Calculated properties

RuSTe (space group Cm, #8), +2% equibiaxial strain in (001) by DFT (PBEsol) -> density of states N(E) averaged over approximately EF ± 0.2 eV 0.579 states/eV per atom, energy relative to the unstrained structure 9.578 meV per atom, direction-averaged in-plane stress σip (positive for tension) 3.888 GPa
Ti2NiMgO6 (space group R3, #146) by DFT (PBEsol) (remark: doubtful) -> orientationally averaged effective hole mass (harmonic average) 4.798 m_e
VTaP2 (space group C2, #5), -0.5% equibiaxial strain in (001) by PET-OMAD-S (machine-learned potential) -> energy relative to the unstrained structure 0.994 meV per atom, direction-averaged in-plane stress σip (positive for tension) -2.252 GPa
NiCu2 (space group Fm-3m), on the lattice of NiPt2 by PW91 -> highest spin moment of any atom 0.000 μ_B
Zr2PbSrO6 (space group Pmm2, #25), in the unit cell of CaPbZr2O6 by PBE0@PBE -> calculated band gap 5.6 eV
AlOs2V (space group Fm-3m, #225) by DFT (PBE) -> atomic volume 14 Å^3/atom
W (space group Fm-3m) by DFT (PBE) -> density of states N(E) averaged over approximately EF ± 0.2 eV 1.321 states/eV per atom, avg. Fermi velocity vF 4.594 10⁵ m/s
InScBaSi2 (space group Cmmm, #65) by r2SCAN meta-GGA -> density of states N(E) averaged over approximately EF ± 0.2 eV 0.458 states/eV per atom
WSnO5 (space group Pmc21, #26), under uniaxial strain of +2% in the [001] direction by HSE06@PBE -> calculated Eg^dir 3.651 eV
Ti6GaPb (space group P-6m2), +3% uniaxial strain along [11-20] by r2SCAN meta-GGA -> atomic volume 17 Å^3/atom
MoSeTe (space group R3m, #160), -1.2% equibiaxial strain in (0001) by PBE+D3(BJ) -> strain along the (0001) plane normal 0.775 %
CoNi3Si4 (space group R3) by DFT (PBE) -> a 6.361 angstrom, cell length c 7.728 angstrom, volumetric mass density 6.390 g cm⁻³, nearest-neighbor distance averaged over all atoms 2.353 angstrom, shortest Co nearest-neighbour distance 2.320 angstrom, d_max from Co to its first coordination shell 2.420 angstrom